Calculated properties

- orthorhombic CuAgC4N6 (Amm2, no. 38), -1% (001) biaxial strain: r2SCAN mean atomic volume 13.7 Å3/atom
- tetragonal Sm2CrMoO8 (I-4m2, no. 119), [001] axis strained uniaxially by +3%: PBEsol DOS within ~0.4 eV of EF 1.382 states/eV per atom, DOS spin polarization near EF 97.93 %, maximum local spin moment 5.286 μB, energy relative to the unstrained structure 6.818 meV/atom, stress along the uniaxial loading direction (positive for tension) 4.765 GPa